According to GGA-PBEsol, tetragonal In4TiSc3 (space group No. 139) has a calculated band-gap energy of 0.00 eV.

According to mTASK, monoclinic ordered AlSCl0.5Br0.5 (space group No. 8) (biaxially strained by -1.2% in the (010) plane) has a calculated band-gap energy of 5.33 eV.

According to HSE, wurtzite zinc(II) sulfide (shear strain of +2.25% between the [1-100] and [0001] directions) has a calculated band-gap energy of 3.32 eV. In experiments on unstrained ZnS (2H, P63mc), the band gap is 3.91 eV (2 K, gap at Gamma).

According to M06-SX, tetragonal hafnium dioxide (space group No. 137) (at 2.5 gigapascals) has a calculated band-gap energy of 6.81 eV. Measurements on HfO2 (phase not stated) at ambient pressure find a band gap of 5.8 eV.

At the HSE level, rhombohedral InScS2 (space group No. 160) (biaxially strained by -3.6% in the (0001) plane) shows a calculated band-gap energy of 0.67 eV.

According to HISS+SOC, orthorhombic zirconium monogermanide (space group No. 63) has a calculated band-gap energy of 0.00 eV. In experiments on ZrGe (Pnma), the band gap is 0 eV (metallic, no gap).

According to BLYP, tetragonal SnCdAgNaS4 (space group No. 82) (in the unit cell of NaAgZnSnS4) has a calculated band-gap energy of 0.85 eV.

According to HISS, Ta2V3Al (space group R-3m) has a calculated band-gap energy of 0.00 eV.

According to HSE, tetragonal PtBa3O4 (space group No. 139) (biaxially strained by -1% in the (001) plane) has a calculated band-gap energy of 2.86 eV.

At the HSE level, rhombohedral Cu3Pd2NiP6 (space group No. 148) shows a calculated band-gap energy of 0.00 eV.

At the HSE level, SrSc2TiO6 (space group P-3m1) shows a calculated band-gap energy of 3.19 eV.

According to PBE0, triclinic Al2AsPSe8 (space group No. 1) (in the unit cell of Sc2AsPSe8) has a calculated band-gap energy of 1.80 eV.

At the r2SCAN+rVV10 level, TiSTe (space group P-3m1) (-4.5% biaxial strain in the (0001) plane, other dimensions held) shows a calculated band-gap energy of 0.00 eV.

According to DD-RSH-CAM, rhombohedral PbHgF6 (space group No. 148) has a calculated band-gap energy of 5.74 eV.

According to HSE, RbNaLi2Se2 (space group P4mm) (on the lattice of RbNaLi2S2) has a calculated band-gap energy of 3.06 eV.

According to DD-PBE0, orthorhombic silicon dioxide (space group No. 62) has a calculated band-gap energy of 9.75 eV. As measured, SiO2 (amorphous) has a band gap of 8.9 eV (approximate).

At the r2SCANh level, ScAuS2 (space group R3m) shows a calculated band-gap energy of 1.50 eV.

According to HISS, trigonal ordered Cd0.5Zn0.5S0.25Te0.75 (space group No. 156) has a calculated band-gap energy of 1.22 eV.

At the HSE level, cubic AlNiMoTi (space group No. 216) shows a calculated band-gap energy of 0.00 eV.

At the HSE level, triclinic In3ZnAsS4 (space group No. 1) shows a calculated band-gap energy of 2.16 eV.

At the HISS level, MgHg3S2SeTe (space group Cm) shows a calculated band-gap energy of 0.79 eV.

According to RS-DDH, hexagonal Sr3Na3AsSb2 (space group No. 189) (in the unit cell of Na3Ba3AsSb2) has a calculated band-gap energy of 1.32 eV.

At the r²SCAN level, cubic ordered Cs0.5Rb0.5VN2 (space group No. 216) (uniaxial strain ∥ [110]: +1%) shows a calculated band-gap energy of 0.76 eV.

At the HSE level, triclinic ZnAgCuSiSTe3 (space group No. 1) (biaxially strained by +1.6% in the (001) plane) shows a calculated band-gap energy of 1.08 eV.